r2SCAN+rVV10 run on B₂AsP(211) surface (I-42d, #122) (remark: may be polar) finished: surface energy γ = 2.08 J/m2
HSE06 run on Bi3ScS6 (R-3) finished: theoretical smallest valence-to-conduction band separation at the same k-point = 2.36 eV, theoretical band gap in the presence of spin-orbit coupling = 1.78 eV
r2SCAN run on ReCa₄N₄ (P-1, #2) finished: theoretical bandgap = 0.20 eV
HSE06 run on tetragonal BaO2 (I4/mmm) finished: theoretical bandgap = 3.82 eV
HSE06 run on B₅As₃S₃ (Pna2₁, #33) finished: theoretical bandgap = 2.30 eV
the study of adsorption in HSE06+D4 (starting from r2SCAN+rVV10's structures) run on VNa₃Se₄(101) surface (P-42₁c, #114), slab: large finished: H* adsorption energy ΔE_ads (hybrid DFT, HSE06+D4) = -0.03 eV
HSE06 run on AlDyO₃ (Pnma, #62) (remark: 4f levels left out) finished: theoretical bandgap = 7.46 eV
r2SCAN run on AuFe₇ (P4/mmm, #123) finished: magnetic moment = 0.00 μ_B/atom
r2SCAN run on Al₈Pt₄LiNa (P-3m1, #164) finished: shear modulus μ = 41 GPa, Young's modulus E = 103 GPa
r2SCAN run on CdSiI2F4 (I-4) finished: heat of formation = -2.37 eV/atom
HSE06 run on Ta₂Ti₂Sr₂NaKN₈ (P4mm, #99) finished: theoretical smallest valence-to-conduction band separation at the same k-point = 1.32 eV
r2SCAN+U, scaled to measurement run on Na3Mg4Au3Sb2O12 (C2/m) finished: Mn²⁺ luminescence energy from r2SCAN+U = 1.58 eV